First-principles data

We ran GGA-PBEsol on IrRh (100) (Pmmn) (slab thickness = 12.1 Å) and found that its surface formation energy is 3.17 J/m².

We ran HSE06 on NaO (11-20) (P63/mmc) (slab thickness = 5.5 Å) and found that its surface formation energy is 0.76 J/m².

When the (010) surface of CaMg5Pt6 (Cmmm) (6.4 Å film) is calculated with HSE06 (remark: doubtful: it includes the strain energy of another functional's geometry), the surface formation energy is 1.50 J/m².

We ran PET-OMat-S (machine-learned potential) on the (110) surface of Tl2ReCl2Br4 (C2/m) (11.5 Å film) (remark: not the ground state) and found that its surface formation energy is 0.02 J/m².

We ran r²SCAN on CdHg2Se5Zn2 (100) (Imm2) (slab thickness = 6.2 Å) and found that its surface formation energy is 0.33 J/m².

We ran HSE12s on GaYZr2 (110) (Cmcm) (slab thickness = 4.2 Å) (remark: doubtful: it includes the strain energy of another functional's geometry) and found that its surface formation energy is 1.60 J/m².

When the (10-10) surface of CaBi (P63/mmc) (12.6 Å film) is calculated with r²SCAN, the surface formation energy is 0.53 J/m².

When B2NP (110) (Pmc21) (slab thickness = 5.0 Å) is calculated with SCAN (remark: doubtful: it includes the strain energy of another functional's geometry), the surface formation energy is -0.27 J/m².